Computed values

crystal  symmetry  system  functional  remark  net spin moment of the cell [μB]  largest spin moment on one atom [μB]
X1-La$_{2}$SiO$_{5}$  -  Br dopant on an O site (site 4 of 5), 1/40 substitution  r2SCAN  -  1  0.198
Ti$_{3}$Cu$_{2}$O$_{8}$  C2/m, #12  Zr dopant on a Ti site (site 1 of 2), 1/6 substitution  r²SCAN+D3(BJ)-ATM  not the ground state  4  0.679